Computed values

We ran PBEsol on HSE06 geometries on B on Si's site next to interstitial C in 4H-SiC (P63mc) (4H polytype, charge 0, spin 1/2, on the hexagonal site of Si, about Cs symmetry, nucleus: C with 1 B at 1.46 Å and 2 C at 1.52 Å, part of the defect and with the most spin) and found that its isotropic HFCC for ¹³C is 52.3 MHz, its b(¹³C) (where A∥ = a + 2b) is 51.2 MHz and its integrated spin magnetization in the atom's Voronoi volume is 0.495 electrons.